Simulation summary

rearranged form of fluorinated wurtzite ZnO(10-10), with F, recoil ejection of F from the surface, T = 0 K, cell area A = 1.34 nm², outward recoil ⊥ surface, outermost F bound to 2 substrate Zn atoms
functional: HSE06 on r2SCAN geometries
remark: not checked against measurements
energy to remove a neutral F atom to infinity without relaxation: 5.47 eV